DFT results

GGA-PBE predicts that WGe2SiO8 (Immm) (-1.2% biaxial strain in the (001) plane) has a first-shell O bond distance (max.) of 2.011 angstrom and a (001) out-of-plane strain of 0.402 %. GGA-PBE gives GeO4Si (Cmmm, no. 65) (+1% equibiaxial strain in (100)) a first-shell O bond distance (max.) of 1.978 angstrom and a (100) out-of-plane strain of -0.345 %. GGA-PBEsol predicts that Nb3O8W (P2/m, no. 10) (-2% uniaxial deformation along [010]) has a first-shell O bond distance (max.) of 2.071 angstrom and a mean transverse strain ε_trans of 0.537 %. GGA-PBE predicts that NbO5Ta (Pmn2_1, no. 31) (+3% uniaxial deformation along [001]) has a first-shell O bond distance (max.) of 2.331 angstrom and a mean transverse strain ε_trans of -0.991 %. DFT-LDA predicts that Ba2CuHgO4 (P4/mmm, no. 123) (remark: doubtful) has a first-shell O bond distance (max.) of 1.955 angstrom. GGA-PBEsol gives Nb3O8Ta (Cmmm, no. 65) (-1% equibiaxial strain in (001)) a first-shell O bond distance (max.) of 2.099 angstrom and a (001) out-of-plane strain of 1.290 %. GGA-PBEsol predicts that MoO5Zr (Pm, no. 6) (-1% equibiaxial strain in (010)) has a first-shell O bond distance (max.) of 2.132 angstrom and a (010) out-of-plane strain of 0.153 %. GGA-PBE gives AsNbO10Ta2 (Amm2, no. 38) (-1.5% equibiaxial strain in (001)) a first-shell O bond distance (max.) of 1.987 angstrom and a (001) out-of-plane strain of 0.978 %. GGA-PBEsol predicts that O6Pb2TiZr (Pmm2, no. 25) has a first-shell O bond distance (max.) of 2.101 angstrom. GGA-PBE predicts that TiO2(B) (C2/m) (at 6 GPa) has a first-shell O bond distance (max.) of 2.131 angstrom and a ΔV/V of -3.095 %. GGA-PBE gives SnGeO4 (Cmmm) (-0.75% uniaxial strain along [010]) a first-shell O bond distance (max.) of 2.091 angstrom and a mean transverse strain ε_trans of 0.061 %. r²SCAN gives I2O5 (P2_1/c, no. 14) (+3% equibiaxial strain in (010)) a first-shell O bond distance (max.) of 1.968 angstrom and a (010) out-of-plane strain of -1.923 %. GGA-PBE gives Mg5O6Zn (C2/m, no. 12) (+1% equibiaxial strain in (001)) a first-shell O bond distance (max.) of 2.187 angstrom and a (001) out-of-plane strain of -0.612 %. GGA-PBEsol gives Hf2ZrNbO8 (Pmm2) (-1% biaxial strain in the (001) plane) a first-shell O bond distance (max.) of 2.616 angstrom and a (001) out-of-plane strain of 0.495 %. GGA-PBEsol predicts that NbO6ScSr2 (Amm2, no. 38) (+1.5% equibiaxial strain in (010)) has a first-shell O bond distance (max.) of 2.176 angstrom and a (010) out-of-plane strain of -0.947 %. r²SCAN predicts that ferroelectric orthorhombic HfO2 (at a pressure of 7.5 GPa) has a first-shell O bond distance (max.) of 2.193 angstrom and a ΔV/V of -2.996 %. r²SCAN gives BaCa2O9Ti3 (Cmmm, no. 65) a first-shell O bond distance (max.) of 1.972 angstrom. GGA-PBE predicts that O9TeW2 (Cmmm, no. 65) (at a pressure of 5 GPa) has a first-shell O bond distance (max.) of 1.911 angstrom and a ΔV/V of -2.837 %. GGA-PBEsol gives O4SiTi (Cmmm, no. 65) a first-shell O bond distance (max.) of 1.993 angstrom. GGA-PBE predicts that WMoO6 (Amm2) (at 1.5 GPa) has a first-shell O bond distance (max.) of 1.904 angstrom and a ΔV/V of -1.295 %. r²SCAN predicts that O4TiV (P2_1/c, no. 14) (-1.5% equibiaxial strain in (001)) has a first-shell O bond distance (max.) of 1.974 angstrom and a (001) out-of-plane strain of 1.254 %. r²SCAN gives HfZr3O8 (Amm2) (-1% biaxial strain in the (010) plane) a first-shell O bond distance (max.) of 2.602 angstrom and a (010) out-of-plane strain of 0.792 %. DFT-LDA gives O5Ta2 (Pmm2, no. 25) (at a pressure of 5 GPa) a first-shell O bond distance (max.) of 2.115 angstrom and a ΔV/V of -2.124 %. GGA-PBE predicts that HfNb3O8 (Immm, no. 71) has a first-shell O bond distance (max.) of 2.103 angstrom. r²SCAN predicts that GeO6SiTi (P2, no. 3) (-1.2% uniaxial deformation along [001]) has a first-shell O bond distance (max.) of 1.804 angstrom and a mean transverse strain ε_trans of 0.441 %. GGA-PBE gives AlO3Sc (C2/m, no. 12) (-2% uniaxial deformation along [010]) a first-shell O bond distance (max.) of 2.313 angstrom and a mean transverse strain ε_trans of 0.376 %. r²SCAN gives Cd2O7V2 (C2/m, no. 12) (-2.4% equibiaxial strain in (001)) a first-shell O bond distance (max.) of 1.756 angstrom and a (001) out-of-plane strain of 2.969 %. GGA-PBEsol gives O4Rb2W (C2/m, no. 12) (+2.25% equibiaxial strain in (001)) a first-shell O bond distance (max.) of 1.785 angstrom and a (001) out-of-plane strain of -1.054 %. GGA-PBEsol predicts that BiO6Sr2Ta (Pmm2, no. 25) (at a pressure of 4 GPa) has a first-shell O bond distance (max.) of 2.356 angstrom and a ΔV/V of -5.710 %. GGA-PBEsol predicts that Pb2HfSnO6 (Pmm2) has a first-shell O bond distance (max.) of 2.167 angstrom. r²SCAN gives In2O3 (Pbca, no. 61) a first-shell O bond distance (max.) of 2.278 angstrom. GGA-PBEsol predicts that Bi2Hf4KNaO12 (Pmm2, no. 25) (-1% equibiaxial strain in (100)) has a first-shell O bond distance (max.) of 2.190 angstrom and a (100) out-of-plane strain of 0.806 %.